Simulation summary

α-cristobalite SiO2(101) with 2.4 OSiMe3 and 2.4 OH per nm², C atom (bonded to 3 H and Al; one of 2 alike) of intact adsorbed AlHMe2, coverage 0.61 per nm²; PBEsol ΔSCF on r2SCAN+rVV10 geometries (remark: its lab check passed, but had no case like this; one of several forms of this termination); EB(C 1s) (adsorbate-free surface E_vac = 0, calibrated to one experimental line): 287.89 eV
bare α-Al2O3 (0001) substrate, C atom (in C11H10Co2O5; bonded to H, C and 2 Co) of the adsorbed product of the step CCTBA → CO* + C11H10Co2O5* (CCTBA dissociates at its Co-C bond), adsorbate coverage of 0.73 per nm²; r2SCAN ΔSCF on r2SCAN+rVV10 geometries (remark: its lab check passed, but had no case like this; the product may have lower forms); EB(C 1s) (adsorbate-free surface E_vac = 0, calibrated to one experimental line): 289.04 eV
F/a-HfO2 at 6.7 F atoms nm⁻², C atom (bonded to 3 H and N; one of 2 alike) of intact adsorbed HNMe2, adsorbate coverage of 0.84 per nm²; r2SCAN ΔSCF on r2SCAN+rVV10 geometries (remark: its lab check passed, but had no case like this; one small patch, and a learned potential made the glass; the surface is metastable, as it has a lower form; a bond of the surface opens); EB(C 1s) (adsorbate-free surface E_vac = 0, calibrated to one experimental line): 291.52 eV
clean Mo(110) surface, C atom (bonded to 3 H and C; one of 4 alike) of intact adsorbed Zr(NEtMe)4, adsorbate coverage of 0.65 per nm²; RPBE ΔSCF on r2SCAN+rVV10 geometries (remark: its lab check passed, but had no case like this; a charge-transfer final state, so the main line may lie higher); C 1s binding energy (referenced to the Fermi level, calibrated to one measured line): 285.42 eV